hydroxylated α-cristobalite SiO2(101) (single silanols, 4.9 OH/nm²), band of the Si-O stretch of OH bonded to Si (mixed with the motion of the slab's own bonds; the higher in wavenumber of 2 such; one mode per cell) at the reacting site after the step O-HfI3* + H2S → O-HfI2(SH)* + HI (earlier: HfI4 binds at O-H and loses I as HI), 1.6 nm² cell by rev-vdW-DF2 (remark: not checked against measurements; the product may have lower forms) → integrated IR absorption intensity per cell, polarised along the surface normal 0.6 km/mol